| crystal | symmetry | system | theory | work function [eV] |
|---|---|---|---|---|
| CaNi5 | P6/mmm | (11-20) surface plane, treated as non-magnetic | r2SCAN | 3.87 |
| Y3Pd2Au3 | P4/mmm | (111) surface | r2SCAN | 3.31 |
| Ni3Pt4Ga | I4/mmm | (116) surface plane | LDA | 5.38 |
| Ca7Au3 | Pbca | (010) surface | r2SCAN | 2.67 |